First-principles data

Calculations on substitutional cobalt in Ge-I (at the measured lattice, charge -1, spin 1, about C3v symmetry, nucleus: Ge with 1 Co at 2.36 Å and 3 Ge at 2.43 to 2.47 Å, 2.36 Å from the atom with the most spin, mean of 3 alike) with HSE06 hybrid DFT (remark: sensitive to the k-mesh; the isotropic part lacks core polarization) yield a ⁷³Ge isotropic HF parameter a of -10.6 MHz and a b(⁷³Ge) (hyperfine tensor with A∥ = a + 2b) of 0.75 MHz.